First-principles data

PBEsol gives neutral helium at an interstitial site in Sc4ZrO in P-1 (36-atom cell, from the pure elements) a defect formation energy of 2.03 eV. HSE06 gives BPSe4 in I-4 a formation energy from the elements of -0.13 eV atom⁻¹. LDA gives a (110)-oriented Cs2KRhCl6 surface in Fm-3m (14.9 Å film) (remark: doubtful: it includes the strain energy of another functional's geometry) a specific surface energy of 0.24 J/m². PBEsol predicts that a (100)-oriented CdZn4S5 surface in Imm2 (7.7 Å film) has a conduction band minimum below the vacuum level of 3.81 eV. r2SCAN gives Mn12Co12WGe11 in P-62m a near-Fermi-level density of states (DOS, window half-width ≈ 0.4 eV) of 0.618 states/eV per atom, a spin polarization around the Fermi energy of -16.73 % and a maximum spin magnetic moment on a single atom of 3.350 μB. HSE06 gives Nb substituting for Pt (11-fold site) in Pt2Si in P31m (1 in 18) a near-Fermi-level density of states (DOS, window half-width ≈ 0.4 eV) of 0.236 states/eV per atom. r2SCAN+SOC predicts that a (100)-oriented CaTi2Ir2 surface in I4/mmm (4.2 Å film) has a WF of 3.26 eV. rev-vdW-DF2 gives a (010)-oriented Ta3W2Mo2 surface in P-1 (11.9 Å film) a WF of 4.43 eV. PET-OMat-S (machine-learned potential) gives YZrP2 in R-3m a G_Hill of 64.22 GPa, a Young's modulus (Voigt–Reuss–Hill average) of 159.8 GPa, a stiffness matrix element C11 of 185.7 GPa, a stiffness matrix element C12 of 51.45 GPa, a stiffness matrix element C13 of 74.37 GPa and a stiffness matrix element C33 of 163.8 GPa. r2SCAN+rVV10 gives a zirconium atom occupying a scandium lattice site in MgScNiCu in F-43m (1 in 8) an energy of substitution of 0.04 eV. r2SCAN gives a neutral vacancy on the palladium sublattice (site 6 of 7) in PtPd14Bi in Amm2 (32-atom cell, from the pure elements) a defect formation energy of 0.68 eV. DSH gives SnPtS3Se in C2/m a calculated largest energy gap near the Fermi level of 1.822 eV and a calculated E_LUMO − E_HOMO of 1.822 eV. HSE06 gives the (10-10) surface of Zr3CoNi2Al3 in P-62m (17.6 Å film) a WF of 3.70 eV. r2SCAN gives a (100)-oriented YPd5Al2 surface in I4/mmm (8.2 Å film) (remark: doubtful) a near-Fermi-level density of states (DOS, window half-width ≈ 0.2 eV) of 0.382 states/eV per atom. PBEsol predicts that a (11-20)-oriented film of AgInSe2 (about 9 Å thick (on the ordered crystal's own axes), with S for the outermost Se) has an average nearest-neighbor distance ⟨dNN⟩ of 2.490 angstrom, a separation of the outermost nuclei along the surface normal of 7.230 angstrom and a substituent–host NN distance in the slab of 2.378 angstrom. optPBE-vdW gives Hf4SeSTe6 in P3m1 a formation energy from the elements of -1.00 eV atom⁻¹.